Calculated properties

- m-ZrO2, Zr-site Co (Co_Zr), charge +2, spin 5/2, about C1 symmetry, nucleus: Zr with 7 O at 2.02 to 2.28 Å, 3.93 Å from the atom with the most spin: HSE06 (remark: hardly checked against measurements for such a metal; a lower, rearranged state exists; the ground state is unsure; the isotropic part lacks core polarization) b(⁹¹Zr) (axial hf coupling, A∥ = a + 2b) -0.14 MHz